First-principles data

1. Al₂PAs (R3m): DFT-HSE06 calculated widest DOS gap near the Fermi level EF 1.965 eV, calculated energy separation between the highest filled and lowest empty states 1.965 eV
2. CsLaIn₂Br₆ (cesium lanthanum indium bromide) (R3), La_{In}⁰ (site 1 of 2), 40-atom cell: GW (G0W0 from r²SCAN) calculated widest DOS gap near the Fermi level EF 3.447 eV, calculated energy separation between the highest filled and lowest empty states 1.429 eV
3. monoclinic aluminium niobate, (110) facet, 7.2 Å film: DFT-PBEsol ionisation energy 7.17 eV
4. ZnMn₂SnO₆ (zinc manganese tin oxide) (R3), V_{Mn}⁰ (site 1 of 2), 40-atom cell: DFT (LDA) total spin magnetic moment of the cell 25 Bohr magnetons, maximum local spin moment 4.235 Bohr magnetons
5. Mn₂CoAl₃ intermetallic (P4/mmm), Mn_{Al}⁰ (12-fold site), 24-atom cell: DFT-r2SCAN electronic density of states near the Fermi level (within about 0.4 eV) 0.494 states/eV per atom, spin polarization near EF -35.79 %, total spin magnetic moment of the cell 25.55 Bohr magnetons, maximum local spin moment 3.662 Bohr magnetons
6. Ga₄TeSeS₂ (Pm): evGW0@PBEsol calculated energy gap 2.13 eV
7. scheelite-type zirconium orthogermanate, Cd_{Zr}, 1 in 4: DD-PBE0 (remark: doubtful: the k-mesh, or the interpolation on it, may be too coarse) calculated energy separation between the highest filled and lowest empty states 0.587 eV
8. Ca5Pd4Ag (P4/mmm), (110) surface, 9.9 Å film: SG4 WF 2.88 eV